When the (11-28) twin boundary in WC-type TaN is calculated with PBEsol + Landauer transport (remark: the same calculation in r2SCAN missed its lab check on pure metals' clean boundaries; sensitive to the cell, as the crystal has few channels), the specific resistance is 54.8 fΩ m², the ⟨R⟩, average electron reflection probability is 64.2 % and the Landauer conductance per unit area is 0.01172 ×10¹⁵ S/m².
We ran LAK + Landauer transport on the C54 TiSi2(001) / 7 atomic planes of N-terminated rock-salt TaN(111) / C54 TiSi2(001) junction (stack read upward, surface cells matched 3:7:3, imposed strain up to 0.4%, close-packed-row misorientation 18° at the first interface and 18° at the second, lattice constants increasing from a to c) (remark: the same calculation in r2SCAN missed its lab check on sharp joins of pure metals; an idealized interface; a layer is distorted or partly rebuilt) and found that its specific resistance is 7.23 fΩ m², its ⟨R⟩, average electron reflection probability is 79.7 % and its Landauer conductance per unit area is 0.1103 ×10¹⁵ S/m².
We ran LAK + Landauer transport on the Σ37 (610)[001] symmetric tilt grain boundary in fcc Au (remark: the same calculation in r2SCAN missed its lab check; a lower structure may exist) and found that its specific resistance is 0.169 fΩ m², its ⟨R⟩, average electron reflection probability is 12.9 % and its Landauer conductance per unit area is 0.7638 ×10¹⁵ S/m².